Computed values

With r2SCAN, we obtain for intermetallic Sc2HfPd5 (Pbam, #55) a ρλ figure of merit along the worst transport axis of 19.3 ×10⁻¹⁶ Ω m².

Calculations on K3ScOs2O9 (potassium scandium osmium oxide) (P-3m1, #164) with r2SCAN yield a ρλ figure of merit along the worst transport axis of 106 ×10⁻¹⁶ Ω m².

With r2SCAN, we obtain for intermetallic Cu4Au5Ga (P4/mmm, #123) a ρλ figure of merit along the worst transport axis of 10.4 ×10⁻¹⁶ Ω m².

Calculations on intermetallic V2NiGa (Immm, #71) with r2SCAN yield a ρλ figure of merit along the worst transport axis of 34.8 ×10⁻¹⁶ Ω m².

With r2SCAN, we obtain for intermetallic La5AuSn2 (Pbam, #55) a ρλ figure of merit along the worst transport axis of 66.8 ×10⁻¹⁶ Ω m².

Calculations on Ba3Ca4Au4 (Immm) with r2SCAN yield a ρλ figure of merit along the worst transport axis of 31.4 ×10⁻¹⁶ Ω m².

Calculations on intermetallic HfMoAg (P4/nmm, #129) with r2SCAN yield a ρλ figure of merit along the worst transport axis of 17.2 ×10⁻¹⁶ Ω m².

Calculations on Hf2Mo3Si4 (P21/c) with r2SCAN yield a ρλ figure of merit along the worst transport axis of 23.6 ×10⁻¹⁶ Ω m².

With r2SCAN, we obtain for intermetallic Zr3TaZn8 (R3m, #160) a ρλ figure of merit along the worst transport axis of 42.9 ×10⁻¹⁶ Ω m².

With r2SCAN, we obtain for intermetallic IrAg2Ga8 (C2/m, #12) a ρλ figure of merit along the worst transport axis of 30.4 ×10⁻¹⁶ Ω m².

Calculations on intermetallic La2NiIn8 (P4/mmm, #123) with r2SCAN yield a ρλ figure of merit along the worst transport axis of 30.1 ×10⁻¹⁶ Ω m².

Calculations on Ti6GaSb (Amm2) with r2SCAN yield a ρλ figure of merit along the worst transport axis of 32.3 ×10⁻¹⁶ Ω m².